Relaxed structures from a DFT study of Co on B's site in free-standing monolayer h-BN

They can include metastable forms and reference structures, such as a clean host or a free molecule. Learned potentials proposed many of the starting structures, and made any amorphous part.

A slab (B80CoN81, charge +2, net moment 2 μB), relaxed in r2SCAN+rVV10:
162
Lattice="22.4948 0 0 -11.2474 19.4811 0 0 0 16" pbc="T T F"
B 7.504 0.001 7.337
B 9.999 0 7.287
B 12.495 0.001 7.287
B 14.991 0.001 7.337
N 7.499 1.443 7.332
N 9.998 1.443 7.284
N 12.497 1.443 7.286
N 14.995 1.444 7.339
B 8.75 2.166 7.298
B 11.248 2.165 7.278
B 13.744 2.165 7.305
N 6.25 3.608 7.343
N 8.748 3.608 7.287
N 11.247 3.608 7.273
N 13.746 3.608 7.297
B 7.501 4.33 7.301
B 9.998 4.329 7.273
B 12.496 4.33 7.278
B 14.994 4.331 7.315
N 5 5.771 7.319
N 7.499 5.772 7.282
N 9.998 5.772 7.266
N 12.497 5.772 7.272
N 14.995 5.772 7.297
N 17.494 5.773 7.339
B -3.753 6.498 7.337
B 3.753 6.496 7.32
B 6.25 6.494 7.288
B 8.748 6.494 7.269
B 11.248 6.493 7.266
B 13.745 6.494 7.279
B 16.244 6.495 7.305
N -3.75 7.938 7.301
N -1.25 7.937 7.312
N 1.25 7.936 7.305
N 3.75 7.937 7.286
N 6.249 7.936 7.271
N 8.748 7.936 7.266
N 11.247 7.936 7.269
N 13.746 7.936 7.276
N 16.245 7.937 7.287
B -5.001 8.659 7.287
B -2.501 8.66 7.295
B 0 8.659 7.296
B 2.501 8.659 7.284
B 5 8.659 7.272
B 7.499 8.658 7.268
B 9.998 8.657 7.271
B 12.497 8.658 7.277
B 14.996 8.658 7.28
N -4.999 10.101 7.28
N -2.5 10.101 7.277
N 0 10.101 7.273
N 2.5 10.101 7.268
N 4.999 10.101 7.266
N 7.499 10.101 7.274
N 9.998 10.101 7.288
N 12.497 10.101 7.293
N 14.996 10.101 7.287
B -6.249 10.821 7.289
B -3.749 10.822 7.278
B -1.25 10.822 7.271
B 1.25 10.823 7.266
B 3.75 10.822 7.265
B 6.249 10.821 7.274
B 8.748 10.821 7.293
B 11.248 10.82 7.308
B 13.747 10.82 7.304
N -6.248 12.264 7.307
N -3.749 12.265 7.282
N -1.25 12.265 7.267
N 1.25 12.265 7.262
N 3.749 12.265 7.269
N 6.249 12.264 7.29
N 8.749 12.265 7.326
N 13.747 12.264 7.339
B -7.496 12.982 7.343
B -4.998 12.985 7.303
B -2.499 12.987 7.277
B 0.001 12.987 7.265
B 2.499 12.986 7.267
B 4.999 12.986 7.287
B 7.498 12.983 7.326
N -4.998 14.429 7.326
N -2.499 14.43 7.284
N 0 14.43 7.268
N 2.5 14.43 7.275
N 4.999 14.43 7.308
B -3.747 15.151 7.311
B -1.249 15.151 7.277
B 1.249 15.152 7.272
B 3.749 15.151 7.297
N -3.748 16.595 7.324
N -1.249 16.595 7.281
N 1.25 16.595 7.278
N 3.748 16.595 7.313
B -2.498 17.317 7.301
B 0.001 17.316 7.278
B 2.497 17.316 7.295
N -2.498 18.759 7.303
N 0 18.759 7.279
N 2.498 18.76 7.301
B 6.253 2.166 7.371
B 16.241 2.168 7.386
N 3.752 3.608 7.441
N 16.244 3.609 7.362
B 2.509 4.339 7.445
B 5.003 4.331 7.363
B 17.49 4.332 7.386
N -2.503 5.777 7.381
N 0 5.775 7.399
N 2.502 5.775 7.365
B -1.253 6.498 7.363
B 1.252 6.498 7.354
N 11.248 12.264 7.353
B 9.998 12.982 7.373
B 12.498 12.982 7.382
N -7.495 14.425 7.392
N 7.497 14.427 7.37
B -6.245 15.147 7.379
B 6.246 15.147 7.357
N -6.245 16.593 7.422
N 6.246 16.593 7.398
B -4.993 17.316 7.376
B 4.993 17.316 7.362
N -4.994 18.759 7.386
N 4.993 18.76 7.38
B 5.014 0.002 7.466
B 17.479 0.002 7.465
N 5.002 1.444 7.452
N 17.492 1.445 7.466
B 3.759 2.168 7.518
B 18.734 2.171 7.542
N 1.255 3.621 7.541
N 18.742 3.61 7.468
B -0.001 4.343 7.506
B 19.985 4.343 7.468
N 9.999 14.428 7.452
N 12.498 14.426 7.465
B 8.744 15.138 7.452
B 11.249 15.141 7.531
B 13.753 15.137 7.475
N 8.738 16.583 7.544
B -7.485 17.308 7.531
B 7.486 17.31 7.503
N -1.257 3.626 7.565
N -8.735 16.58 7.58
N -7.48 18.756 7.572
N 7.479 18.757 7.558
B 19.949 0.003 7.748
N 2.508 1.446 7.685
N 19.987 1.449 7.712
B 1.277 2.198 7.726
N 11.25 16.586 7.699
B 9.982 17.277 7.729
B 2.544 0.003 7.756
B 21.219 2.204 7.756
B 12.518 17.276 7.768
N 0.002 1.573 7.999
N -9.882 18.694 8.043
N 9.885 18.694 7.986
Co 22.48 0.005 8.738

A slab (B80CoN81, charge +2, net moment 4 μB), relaxed in r2SCAN+rVV10:
162
Lattice="22.4948 0 0 -11.2474 19.4811 0 0 0 16" pbc="T T F"
N 2.499 10.103 7.141
N 4.999 10.101 7.136
B 1.249 10.823 7.149
B 3.748 10.824 7.136
N 1.247 12.267 7.146
N 3.747 12.266 7.143
B 2.498 12.988 7.149
B 9.999 0.002 7.237
B 12.497 -0.001 7.234
N 9.999 1.443 7.234
N 12.5 1.443 7.24
B 11.249 2.165 7.228
N 8.751 3.608 7.228
N 11.251 3.607 7.22
B 7.503 4.332 7.235
B 10.003 4.329 7.211
B 12.501 4.326 7.23
N 5.004 5.775 7.234
N 7.502 5.772 7.198
N 10.001 5.771 7.194
N 12.501 5.77 7.219
B 3.757 6.504 7.226
B 6.255 6.496 7.192
B 8.752 6.491 7.184
B 11.25 6.492 7.201
B 13.751 6.492 7.234
N -1.25 7.938 7.241
N 1.251 7.941 7.207
N 3.752 7.941 7.17
N 6.251 7.937 7.158
N 8.751 7.935 7.171
N 11.25 7.934 7.199
N 13.75 7.934 7.227
N 16.248 7.934 7.248
B -4.998 8.659 7.241
B -2.501 8.66 7.23
B -0.001 8.662 7.203
B 2.502 8.663 7.168
B 5.003 8.659 7.15
B 7.5 8.657 7.159
B 10.002 8.656 7.189
B 12.5 8.654 7.219
B 14.997 8.657 7.237
N -5 10.101 7.23
N -2.501 10.103 7.202
N -0.002 10.103 7.169
N 7.5 10.099 7.162
N 10 10.098 7.207
N 12.499 10.098 7.24
N 14.997 10.1 7.246
B -6.249 10.821 7.247
B -3.752 10.825 7.216
B -1.251 10.825 7.18
B 6.25 10.819 7.153
B 8.749 10.816 7.2
B 11.248 10.818 7.247
N -3.753 12.268 7.222
N -1.253 12.268 7.176
N 6.246 12.261 7.176
N 8.748 12.26 7.244
B -2.503 12.988 7.203
B -0.004 12.99 7.163
B 4.996 12.983 7.172
B 7.493 12.975 7.235
N -2.504 14.433 7.218
N -0.003 14.432 7.174
N 2.497 14.431 7.169
N 4.996 14.427 7.211
B -1.252 15.154 7.201
B 1.247 15.152 7.178
B 3.745 15.15 7.204
N -1.253 16.597 7.216
N 1.247 16.596 7.198
N 3.747 16.595 7.241
B -0.003 17.318 7.21
B 2.497 17.318 7.226
N -0.001 18.76 7.221
N 2.499 18.76 7.249
B 7.499 0.003 7.31
B 14.993 0 7.304
N 7.499 1.445 7.298
N 15.002 1.442 7.316
B 6.255 2.17 7.344
B 8.751 2.164 7.25
B 13.751 2.165 7.269
N 6.253 3.61 7.293
N 13.751 3.606 7.261
B 5.009 4.335 7.309
B 14.999 4.327 7.289
N 2.508 5.787 7.292
N 15 5.769 7.264
N 17.5 5.768 7.319
B -3.751 6.497 7.307
B -1.251 6.502 7.316
B 1.256 6.503 7.282
B 16.248 6.49 7.274
N -3.749 7.937 7.254
B 13.748 10.82 7.263
N -6.251 12.266 7.272
N 11.247 12.261 7.307
N 13.746 12.264 7.311
B -5.001 12.989 7.261
B 9.997 12.976 7.321
B 14.994 12.985 7.322
N -5.004 14.433 7.293
N 7.49 14.415 7.3
B 6.243 15.142 7.288
B -3.754 15.155 7.266
N -3.754 16.598 7.289
B -2.502 17.317 7.254
B 4.991 17.313 7.317
N -2.501 18.761 7.262
B 16.249 2.163 7.38
N 3.757 3.616 7.417
N 16.251 3.605 7.353
B 17.498 4.327 7.381
B 2.521 4.358 7.413
N -2.499 5.776 7.357
N 0.003 5.781 7.357
B 12.496 12.979 7.357
N -7.501 14.429 7.387
N 9.994 14.419 7.429
B 8.733 15.119 7.423
B -6.251 15.151 7.367
N -6.253 16.598 7.42
N 6.242 16.588 7.362
B -4.999 17.319 7.362
N -4.999 18.763 7.379
N 4.995 18.757 7.356
B 5.011 0.007 7.478
B 17.481 -0.001 7.472
N 5.003 1.449 7.454
N 17.503 1.44 7.483
B 3.763 2.18 7.531
N 18.752 3.603 7.483
B -2.505 4.342 7.472
B 0.008 4.356 7.507
N 12.494 14.424 7.466
B 11.241 15.132 7.541
B 13.746 15.138 7.487
B 7.479 17.297 7.513
B 18.749 2.162 7.576
N -1.25 3.629 7.588
N 1.272 3.651 7.557
N -8.746 16.585 7.608
N 8.722 16.554 7.565
B -7.494 17.314 7.551
N 7.479 18.749 7.591
N -7.488 18.763 7.603
N 2.512 1.465 7.748
B 2.54 0.018 7.813
N 20.006 1.437 7.782
B -1.26 2.215 7.828
B 1.294 2.245 7.811
N 11.235 16.574 7.756
B 9.95 17.238 7.817
B 12.502 17.273 7.816
B 8.699 19.465 7.83
N 0.037 1.626 8.136
N 9.857 18.637 8.14
N -9.868 18.686 8.123
Co 22.476 0.013 8.864

A slab (B80CoN81, charge +1, net moment 1 μB), relaxed in r2SCAN+rVV10:
162
Lattice="22.4948 0 0 -11.2474 19.4811 0 0 0 16" pbc="T T F"
N -1.25 12.266 7.243
B -2.499 12.987 7.247
B 0.001 12.987 7.243
N -2.5 14.431 7.25
N 0 14.431 7.24
B -1.25 15.152 7.244
N -1.25 16.596 7.249
B 7.503 0.002 7.323
B 9.998 0.001 7.265
B 12.496 0.002 7.264
B 14.992 0.001 7.322
N 7.498 1.444 7.329
N 9.998 1.444 7.268
N 12.497 1.444 7.264
N 14.997 1.444 7.318
B 8.75 2.167 7.293
B 11.248 2.165 7.261
B 13.745 2.166 7.283
N 8.748 3.608 7.289
N 11.248 3.608 7.26
N 13.747 3.608 7.275
N 16.246 3.608 7.34
B 7.501 4.33 7.316
B 9.998 4.33 7.269
B 12.497 4.33 7.262
B 14.995 4.33 7.294
N 7.499 5.772 7.3
N 9.998 5.772 7.267
N 12.497 5.772 7.259
N 14.996 5.772 7.278
N 17.495 5.772 7.325
B -3.752 6.497 7.331
B 6.251 6.495 7.314
B 8.749 6.494 7.279
B 11.248 6.493 7.262
B 13.745 6.494 7.264
B 16.244 6.495 7.288
N -3.75 7.937 7.291
N -1.25 7.937 7.318
N 1.251 7.937 7.328
N 3.75 7.938 7.313
N 6.25 7.937 7.294
N 8.749 7.936 7.279
N 11.248 7.936 7.269
N 13.747 7.936 7.264
N 16.246 7.936 7.27
B -5.001 8.659 7.271
B -2.501 8.66 7.288
B 0.001 8.66 7.304
B 2.501 8.66 7.304
B 5.001 8.659 7.295
B 7.5 8.657 7.287
B 9.998 8.657 7.281
B 12.497 8.657 7.273
B 14.996 8.657 7.267
N -4.999 10.101 7.26
N -2.5 10.101 7.261
N 0 10.101 7.269
N 2.5 10.101 7.275
N 4.999 10.101 7.283
N 7.499 10.1 7.295
N 9.998 10.1 7.304
N 12.497 10.1 7.296
N 14.996 10.101 7.275
B -6.249 10.821 7.271
B -3.749 10.822 7.256
B -1.25 10.823 7.256
B 1.251 10.823 7.263
B 3.75 10.822 7.275
B 6.249 10.82 7.294
B 8.748 10.82 7.316
B 11.248 10.819 7.323
B 13.746 10.82 7.301
N -6.249 12.264 7.287
N -3.749 12.265 7.253
N 1.25 12.266 7.25
N 3.75 12.265 7.273
N 6.248 12.264 7.311
N 13.746 12.265 7.339
B -7.497 12.981 7.332
B -4.999 12.986 7.276
B 2.499 12.987 7.261
B 4.998 12.985 7.3
N -4.999 14.43 7.295
N 2.5 14.431 7.264
N 4.999 14.429 7.321
B -3.748 15.151 7.277
B 1.25 15.153 7.251
B 3.748 15.15 7.296
N -3.749 16.595 7.292
N 1.25 16.596 7.254
N 3.75 16.595 7.308
B -4.995 17.316 7.349
B -2.498 17.317 7.272
B 0 17.317 7.25
B 2.497 17.317 7.279
N -2.499 18.76 7.28
N 0 18.76 7.254
N 2.499 18.76 7.282
N 17.494 1.445 7.448
B 6.252 2.168 7.385
B 16.242 2.168 7.364
N 6.25 3.609 7.368
B 5.005 4.333 7.402
B 17.491 4.332 7.369
N -2.501 5.776 7.387
N 0 5.776 7.437
N 2.502 5.777 7.411
N 5 5.773 7.355
B -1.252 6.499 7.38
B 1.253 6.5 7.392
B 3.754 6.498 7.357
N 8.748 12.264 7.358
N 11.247 12.264 7.377
B 7.497 12.98 7.356
B 9.997 12.98 7.409
B 12.497 12.981 7.397
N -7.496 14.426 7.378
N 7.495 14.425 7.407
B -6.245 15.148 7.354
B 6.245 15.146 7.383
N -6.246 16.593 7.393
N 6.246 16.593 7.422
B 4.994 17.316 7.366
N -4.995 18.76 7.37
N 4.996 18.76 7.375
B 5.014 0.004 7.461
B 17.481 0.003 7.459
N 5.001 1.446 7.469
B 18.737 2.17 7.526
N 3.752 3.611 7.493
N 18.744 3.61 7.456
B 2.51 4.343 7.503
B 19.985 4.342 7.472
N 9.997 14.425 7.5
N 12.496 14.426 7.484
B 8.741 15.135 7.502
B 13.752 15.136 7.473
B -7.486 17.309 7.505
B 7.486 17.307 7.538
B 3.759 2.172 7.558
N -1.255 3.623 7.587
N 1.257 3.627 7.617
B 0.002 4.345 7.555
B 11.247 15.138 7.57
N -8.735 16.579 7.566
N 8.734 16.578 7.609
N -7.481 18.757 7.552
N 7.484 18.757 7.566
B 2.543 0.004 7.745
B 19.953 0.008 7.748
N 19.988 1.449 7.694
N 2.506 1.451 7.728
N 11.245 16.585 7.744
B 1.276 2.205 7.805
B 21.218 2.2 7.77
B -9.975 17.275 7.763
B 9.974 17.272 7.801
N -9.878 18.692 7.993
N 9.881 18.698 8.047
N -0.004 1.575 8.077
Co -11.233 19.463 8.76

A slab (B80CoN81, charge +1, net moment 3 μB), relaxed in r2SCAN+rVV10:
162
Lattice="22.4948 0 0 -11.2474 19.4811 0 0 0 16" pbc="T T F"
N -4.999 10.101 7.135
N -2.499 10.103 7.144
B -3.749 10.823 7.136
N -3.747 12.266 7.143
N -1.247 12.267 7.145
B -2.497 12.987 7.15
B 9.999 0.001 7.239
B 12.497 0.002 7.24
N 9.995 1.443 7.244
N 12.496 1.444 7.237
B 11.245 2.165 7.23
N 11.245 3.607 7.219
N 13.745 3.608 7.23
B 9.995 4.329 7.229
B 12.494 4.329 7.209
B 14.991 4.331 7.24
N 9.995 5.77 7.214
N 12.494 5.771 7.189
N 14.994 5.772 7.198
N 17.492 5.774 7.243
B 8.747 6.492 7.229
B 11.244 6.492 7.193
B 13.743 6.493 7.18
B 16.241 6.495 7.195
B 18.737 6.504 7.237
N -3.752 7.941 7.176
N -1.25 7.94 7.217
N 6.248 7.934 7.245
N 8.746 7.934 7.219
N 11.245 7.934 7.189
N 13.744 7.935 7.164
N 16.244 7.936 7.157
B -2.502 8.662 7.175
B 0 8.662 7.211
B 2.502 8.662 7.234
B 5.001 8.659 7.24
B 7.498 8.656 7.23
B 9.996 8.655 7.209
B 12.495 8.655 7.179
B 14.993 8.656 7.155
B 17.492 8.66 7.152
N 0.002 10.102 7.172
N 2.502 10.102 7.202
N 5.001 10.101 7.225
N 7.499 10.1 7.237
N 9.997 10.099 7.229
N 12.496 10.098 7.197
N 14.995 10.099 7.156
B -1.249 10.825 7.15
B 1.253 10.825 7.18
B 3.752 10.824 7.212
B 6.25 10.822 7.24
B 11.246 10.816 7.238
B 13.746 10.817 7.193
B 16.246 10.818 7.151
N -6.246 12.261 7.175
N 1.253 12.267 7.173
N 3.753 12.268 7.217
N 13.747 12.261 7.24
B -4.996 12.983 7.173
B 0.003 12.989 7.162
B 2.503 12.989 7.201
B 15.001 12.974 7.235
N -4.996 14.428 7.215
N -2.498 14.431 7.17
N 0.003 14.432 7.173
N 2.504 14.433 7.216
B -3.745 15.15 7.209
B -1.247 15.153 7.179
B 1.253 15.154 7.2
N -3.747 16.595 7.249
N -1.248 16.596 7.2
N 1.253 16.597 7.217
B -2.495 17.317 7.233
B 0.002 17.318 7.212
N 0.001 18.761 7.224
B 7.504 0 7.317
B 14.993 0.003 7.319
N 7.494 1.443 7.328
N 14.996 1.445 7.307
B 8.747 2.165 7.276
B 13.744 2.167 7.255
N 8.744 3.606 7.265
N 16.243 3.61 7.304
B 7.497 4.328 7.296
B 17.486 4.336 7.322
N -2.507 5.786 7.308
N 4.997 5.768 7.329
N 7.496 5.769 7.266
B -1.256 6.505 7.298
B 1.252 6.503 7.332
B 3.752 6.498 7.318
B 6.248 6.492 7.277
N 1.251 7.938 7.251
N 3.75 7.937 7.258
B 8.748 10.819 7.254
N 6.251 12.266 7.266
N 8.75 12.264 7.306
N 11.248 12.261 7.301
B 5.002 12.988 7.258
B 7.499 12.982 7.318
B 12.498 12.975 7.319
N -7.49 14.416 7.306
N 5.004 14.433 7.294
B -6.242 15.141 7.295
B 3.752 15.153 7.267
N 3.754 16.598 7.294
B -4.99 17.314 7.33
B 2.501 17.319 7.258
N -2.499 18.76 7.257
N 2.501 18.761 7.267
B 6.248 2.165 7.398
B 16.24 2.17 7.357
N 6.245 3.605 7.368
N 18.739 3.615 7.435
B 5 4.328 7.399
B 19.975 4.358 7.432
N -0.002 5.781 7.377
N 2.501 5.777 7.374
B 9.999 12.979 7.355
N 7.501 14.428 7.391
N 12.5 14.42 7.432
B 13.761 15.119 7.429
B 6.25 15.15 7.372
N -6.242 16.589 7.375
N 6.252 16.597 7.433
B 4.998 17.318 7.373
N -4.994 18.758 7.373
N 4.999 18.762 7.392
B 5.017 -0.001 7.495
B 17.482 0.008 7.497
N 4.994 1.441 7.508
N 17.492 1.449 7.473
N 3.745 3.604 7.509
B 2.508 4.346 7.496
B -0.007 4.357 7.531
N 10.001 14.424 7.471
B 8.748 15.135 7.496
B 11.251 15.132 7.548
B -7.478 17.297 7.529
B 3.749 2.164 7.606
B 18.731 2.178 7.551
N -1.271 3.65 7.579
N 1.252 3.632 7.617
N -8.722 16.555 7.576
N 8.743 16.581 7.627
B 7.49 17.311 7.571
N -7.477 18.75 7.614
N 7.485 18.762 7.628
B 19.951 0.015 7.843
N 2.492 1.439 7.815
N 19.984 1.462 7.77
B -1.294 2.245 7.83
N 11.258 16.574 7.767
B -9.951 17.237 7.827
B 9.988 17.269 7.842
B 1.263 2.219 7.859
B -8.694 19.466 7.856
N -0.034 1.629 8.156
N -9.855 18.636 8.152
N 9.856 18.677 8.173
Co 0.027 0.014 8.865

A slab (B80CoN81, charge +1, net moment 5 μB), relaxed in r2SCAN+rVV10:
162
Lattice="22.4948 0 0 -11.2474 19.4811 0 0 0 16" pbc="T T F"
B 10 0.002 7.143
B 12.495 0.002 7.144
N 9.998 1.444 7.139
N 12.498 1.444 7.141
B 11.248 2.166 7.127
N 11.248 3.608 7.115
B 9.999 4.33 7.118
B 12.496 4.33 7.12
N 7.499 5.772 7.148
N 9.998 5.772 7.103
N 12.497 5.772 7.105
B 8.749 6.494 7.115
B 11.248 6.494 7.098
B 13.746 6.494 7.118
N 6.25 7.936 7.132
N 8.749 7.936 7.108
N 11.248 7.937 7.101
N 13.746 7.936 7.111
N 16.245 7.936 7.137
B 5.002 8.659 7.136
B 7.5 8.657 7.119
B 9.998 8.657 7.113
B 12.497 8.657 7.115
B 14.995 8.657 7.123
B 17.493 8.659 7.141
N -5 10.101 7.124
N -2.5 10.101 7.124
N 0 10.1 7.125
N 2.5 10.101 7.121
N 5 10.101 7.12
N 7.5 10.101 7.13
N 9.998 10.101 7.145
N 12.497 10.101 7.146
N 14.995 10.101 7.134
B -3.75 10.822 7.12
B -1.25 10.823 7.114
B 1.25 10.823 7.112
B 3.75 10.822 7.117
B 6.249 10.82 7.135
B 16.246 10.82 7.138
N -3.75 12.265 7.122
N -1.25 12.265 7.1
N 1.25 12.265 7.099
N 3.75 12.265 7.121
B -2.499 12.987 7.113
B 0 12.987 7.097
B 2.5 12.987 7.112
N -2.5 14.431 7.125
N 0 14.431 7.1
N 2.5 14.431 7.125
B -1.249 15.152 7.114
B 1.249 15.152 7.115
N -1.25 16.596 7.125
N 1.25 16.596 7.126
B 0 17.318 7.123
N 0 18.761 7.128
B 7.507 0.002 7.234
B 14.988 0.002 7.238
N 7.498 1.445 7.231
N 14.997 1.445 7.235
B 8.75 2.167 7.169
B 13.745 2.167 7.173
N 8.748 3.608 7.151
N 13.747 3.608 7.155
B 7.501 4.331 7.182
B 14.994 4.331 7.187
N 5 5.771 7.228
N 14.996 5.772 7.153
N 17.495 5.771 7.234
B 3.756 6.5 7.231
B 6.251 6.494 7.165
B 16.243 6.494 7.171
B 18.739 6.5 7.236
N -3.751 7.938 7.172
N -1.25 7.937 7.201
N 1.251 7.937 7.199
N 3.751 7.938 7.167
B -2.502 8.66 7.162
B 0 8.66 7.173
B 2.502 8.66 7.159
B 8.749 10.82 7.162
B 11.247 10.819 7.178
B 13.746 10.82 7.164
N -6.248 12.263 7.167
N 6.249 12.263 7.165
N 8.75 12.265 7.224
N 13.745 12.265 7.225
B -4.998 12.984 7.159
B 4.998 12.984 7.158
B 7.496 12.979 7.228
B 14.999 12.978 7.229
N -4.999 14.429 7.197
N 4.999 14.43 7.197
B -3.747 15.151 7.172
B 3.747 15.151 7.173
N -3.748 16.595 7.199
N 3.749 16.595 7.201
B -2.496 17.317 7.162
B 2.497 17.317 7.164
N -2.497 18.761 7.171
N 2.497 18.761 7.174
B 6.254 2.168 7.303
B 16.241 2.168 7.309
N 6.25 3.608 7.262
N 16.245 3.608 7.268
B 5.005 4.332 7.302
B 17.49 4.332 7.308
N -2.505 5.78 7.314
N 2.505 5.78 7.31
B -1.254 6.502 7.29
B 1.254 6.502 7.288
N 11.247 12.264 7.257
B 9.998 12.98 7.298
B 12.497 12.98 7.299
N -7.494 14.422 7.307
N 7.494 14.422 7.307
B -6.244 15.144 7.285
B 6.244 15.144 7.286
B -4.99 17.316 7.287
B 4.99 17.316 7.29
N -4.989 18.76 7.31
N 4.989 18.76 7.314
B 5.026 0.003 7.437
B 17.469 0.003 7.442
N 5.002 1.445 7.431
N 17.493 1.445 7.437
N 3.753 3.609 7.431
N 18.742 3.609 7.436
B 2.516 4.351 7.438
B 19.979 4.351 7.442
N 0 5.778 7.358
N 9.998 14.426 7.427
N 12.497 14.426 7.427
B 8.738 15.127 7.435
B 13.757 15.127 7.434
N -6.244 16.592 7.355
N 6.244 16.592 7.357
B 3.76 2.17 7.539
B 18.735 2.17 7.544
B 0 4.353 7.52
B 11.248 15.14 7.536
B -7.477 17.304 7.516
B 7.477 17.304 7.518
N -1.264 3.639 7.59
N 1.265 3.638 7.588
N -8.728 16.566 7.583
N 8.729 16.566 7.585
N -7.464 18.757 7.585
N 7.464 18.757 7.589
N 2.509 1.448 7.782
N 19.986 1.448 7.786
B -1.281 2.23 7.846
B 1.281 2.23 7.844
N 11.248 16.583 7.78
B -9.956 17.256 7.841
B 9.956 17.256 7.842
B -8.675 19.475 7.842
B 8.675 19.475 7.845
N 0 1.632 8.169
N -9.833 18.664 8.166
N 9.834 18.664 8.168
Co 0.001 -0.001 8.903

A slab (B80CoN81), relaxed in r2SCAN+rVV10:
162
Lattice="22.4948 0 0 -11.2474 19.4811 0 0 0 16" pbc="T T F"
B 9.998 0 7.247
B 12.497 0 7.246
B 11.248 2.165 7.25
N 9.998 5.772 7.249
N 12.497 5.772 7.249
B 11.248 6.494 7.246
N 6.249 7.936 7.247
N 8.748 7.937 7.247
N 11.248 7.937 7.248
N 13.747 7.937 7.248
N 16.246 7.936 7.249
B -4.999 8.658 7.242
B -2.5 8.659 7.242
B 0 8.659 7.243
B 2.5 8.659 7.24
B 5 8.658 7.24
B 7.499 8.658 7.245
B 14.996 8.658 7.247
N -4.999 10.101 7.228
N -2.499 10.101 7.215
N 0 10.101 7.211
N 2.5 10.101 7.213
N 4.999 10.101 7.225
N 7.499 10.101 7.247
N 14.996 10.101 7.25
B -6.249 10.822 7.243
B -3.749 10.823 7.218
B -1.25 10.823 7.205
B 1.25 10.823 7.204
B 3.75 10.823 7.215
B 6.249 10.822 7.24
N -3.749 12.265 7.217
N -1.25 12.266 7.197
N 1.25 12.266 7.196
N 3.749 12.265 7.214
B -4.998 12.987 7.245
B -2.499 12.987 7.208
B 0 12.987 7.195
B 2.5 12.987 7.206
B 4.999 12.987 7.242
N -2.499 14.43 7.215
N 0 14.43 7.198
N 2.499 14.43 7.214
B -3.748 15.151 7.249
B -1.249 15.152 7.209
B 1.25 15.152 7.208
B 3.749 15.151 7.246
N -1.249 16.595 7.22
N 1.25 16.595 7.219
B -2.499 17.316 7.247
B 0 17.317 7.221
B 2.499 17.316 7.246
N 0 18.76 7.232
B 7.501 0 7.307
B 14.994 0 7.306
N 7.498 1.443 7.314
N 9.998 1.443 7.253
N 12.498 1.443 7.253
N 14.997 1.443 7.313
B 8.748 2.165 7.278
B 13.748 2.165 7.277
N 6.249 3.608 7.345
N 8.748 3.608 7.273
N 11.248 3.608 7.25
N 13.747 3.608 7.273
N 16.246 3.608 7.345
B 7.498 4.329 7.293
B 9.998 4.329 7.255
B 12.497 4.329 7.255
B 14.997 4.329 7.294
N -2.501 5.776 7.35
N 2.501 5.776 7.349
N 4.999 5.771 7.31
N 7.498 5.772 7.271
N 14.997 5.772 7.271
N 17.496 5.771 7.31
B -3.75 6.495 7.302
B -1.25 6.496 7.327
B 1.251 6.496 7.327
B 3.751 6.495 7.301
B 6.249 6.493 7.273
B 8.748 6.493 7.253
B 13.747 6.493 7.254
B 16.247 6.493 7.274
N -3.75 7.937 7.255
N -1.25 7.938 7.262
N 1.25 7.938 7.261
N 3.75 7.937 7.253
B 9.998 8.658 7.252
B 12.497 8.658 7.253
N 9.998 10.101 7.27
N 12.497 10.101 7.271
B 8.749 10.823 7.273
B 11.248 10.823 7.292
B 13.747 10.823 7.275
N -6.248 12.265 7.257
N 6.248 12.265 7.255
N 8.749 12.266 7.31
N 11.248 12.265 7.344
N 13.747 12.266 7.312
B -7.497 12.985 7.305
B 7.498 12.985 7.303
N -4.998 14.429 7.267
N 4.998 14.429 7.264
B -6.246 15.15 7.332
B 6.247 15.15 7.329
N -3.748 16.594 7.268
N 3.748 16.594 7.266
B -4.996 17.315 7.333
B 4.996 17.315 7.331
N -2.498 18.76 7.26
N 2.498 18.76 7.259
B 6.248 2.165 7.371
B 16.247 2.165 7.37
B 4.999 4.328 7.368
B 17.496 4.329 7.368
N 0 5.777 7.375
B 9.998 12.987 7.368
B 12.497 12.987 7.369
N -7.495 14.426 7.353
N 7.496 14.426 7.351
N -6.244 16.592 7.38
N 6.244 16.592 7.378
N -4.994 18.759 7.355
N 4.994 18.759 7.353
B 5.009 0 7.456
B 17.486 0 7.454
N 5.001 1.444 7.462
N 17.494 1.444 7.461
B 18.744 2.165 7.549
N 3.751 3.609 7.46
N 18.744 3.609 7.46
B -2.504 4.337 7.452
B 0 4.34 7.503
B 2.504 4.337 7.452
N 9.998 14.428 7.46
N 12.497 14.428 7.461
B -8.743 15.143 7.455
B 8.743 15.143 7.453
B 11.248 15.15 7.55
B -7.488 17.311 7.507
B 7.489 17.311 7.505
B 3.751 2.165 7.55
N -1.256 3.627 7.56
N 1.256 3.627 7.56
N -8.734 16.58 7.563
N 8.734 16.58 7.561
N -7.478 18.755 7.564
N 7.478 18.755 7.562
N 2.508 1.448 7.739
N 19.988 1.448 7.738
N 11.248 16.586 7.738
B -1.263 2.198 7.784
B 1.264 2.198 7.784
B -9.975 17.287 7.786
B 9.976 17.287 7.785
B -8.712 19.476 7.786
B 8.712 19.476 7.784
N 0 1.583 8.059
N -9.877 18.69 8.061
N 9.877 18.69 8.06
Co 0 0 8.805
